Simulation summary

- Tl2SiSe3 (space group P-1): r2SCAN+rVV10 total magnetic moment per atom 0.00 μB/atom